Calculations on a Zn atom (bonded to 5 O at 2.01 to 2.38 Å) in amorphous gallium-zinc oxide (5:1 Ga:Zn) (no defects, quench #6) with DFT (r2SCAN) (remark: such values missed their lab check; a learned potential made the glass) yield a quadrupole coupling C_Q of ⁶⁷Zn of 18.5 MHz and a field-gradient asymmetry η of 0.60.

With HSE06 on r2SCAN geometries, we obtain for a Zn atom (bonded to 4 O; 2.61 Å from the defect) at interstitial H (charge +1; as a hydroxyl; nearest metals Ga at 2.4 Å, In at 2.5 Å, Zn at 2.6 Å, Zn at 2.7 Å and In at 3.2 Å) in amorphous In-Ga-Zn oxide (In:Ga:Zn = 2:1:3) (remark: such values missed their lab check; a learned potential made the glass; includes a lasting rearrangement of the glass) a quadrupole coupling C_Q of ⁶⁷Zn of -17.5 MHz.

With HSE06 on r2SCAN geometries, we obtain for a Zn atom (neighbours O at 1.94, 1.99, 2.01 and 2.41 Å; H at 1.63 Å; nearest metal In at 2.95 Å; 1.63 Å from the defect) at an O vacancy with one H 2.6 Å away (charge -1; as H on metal; the missing O was bonded to 2 In and 1 Zn; the metals nearest to the vacant site are Zn at 1.7 Å, In at 1.7 Å, In at 1.9 Å, In at 3.2 Å and Zn at 3.7 Å) in amorphous indium-zinc oxide (1:2 In:Zn) (remark: such values missed their lab check; a learned potential made the glass; metals trap two of the electrons, and in HSE06 such forms are almost never as stable as charge +1) a quadrupole coupling C_Q of ⁶⁷Zn of -8.9 MHz and a field-gradient asymmetry η of 0.72.

Calculations on a Zn atom (bonded to 4 O at 1.90 to 2.11 Å) in amorphous In-Zn oxide (In:Zn = 1:5) (defect-free, quenched sample 3) with HSE06 on r2SCAN geometries (remark: such values missed their lab check; a learned potential made the glass) yield a quadrupole coupling C_Q of ⁶⁷Zn of -27.1 MHz.

Calculations on a Zn atom (bonded to 4 O; to 5 O without the defect; 2.58 Å from the defect) at interstitial H (charge -1; as a hydroxyl; nearest metals Ga at 2.4 Å, In at 2.5 Å, Ga at 2.5 Å, Zn at 2.6 Å and Zn at 2.6 Å) in amorphous In-Ga-Zn oxide (In:Ga:Zn = 5:1:6) with HSE06 on r2SCAN geometries (remark: such values missed their lab check; a learned potential made the glass; it may ionize in a larger cell; metals trap two of the electrons, and in HSE06 such forms are almost never as stable as charge +1; includes a lasting rearrangement of the glass) yield a quadrupole coupling C_Q of ⁶⁷Zn of 14.2 MHz.

Calculations on a Zn atom (bonded to 4 O; 3.43 Å from the defect) at interstitial H (charge -1; as H on metal; nearest metals Zn at 1.8 Å, In at 2.0 Å, Zn at 2.6 Å, Ga at 2.8 Å and Ga at 2.9 Å) in amorphous In-Ga-Zn oxide (In:Ga:Zn = 1:3:2) with DFT (r2SCAN) (remark: such values missed their lab check; a learned potential made the glass; usually not the lowest form at this charge) yield a quadrupole coupling C_Q of ⁶⁷Zn of 16.7 MHz and a field-gradient asymmetry η of 0.25.

Calculations on a Zn atom (bonded to 5 O; 2.59 Å from the defect) at an O vacancy holding two H (charge +2; as one H on metal and a hydroxyl; the missing O was bonded to 2 In and 2 Zn; nearest metals In at 1.9 Å, Zn at 2.1 Å, Zn at 2.2 Å, Ga at 3.1 Å and In at 3.2 Å) in amorphous In-Ga-Zn oxide (In:Ga:Zn = 1:1:4) with LAK on r2SCAN geometries (remark: such values missed their lab check; a learned potential made the glass) yield a quadrupole coupling C_Q of ⁶⁷Zn of 18.0 MHz.

Calculations on a Zn atom (bonded to 4 O at 1.96 to 2.03 Å) in amorphous In-Ga-Zn oxide (In:Ga:Zn = 2:3:1) (defect-free, quenched sample 3) with DFT (r2SCAN) (remark: such values missed their lab check; a learned potential made the glass; the sign means little, as η is near 1) yield a quadrupole coupling C_Q of ⁶⁷Zn of -11.9 MHz and a field-gradient asymmetry η of 0.93.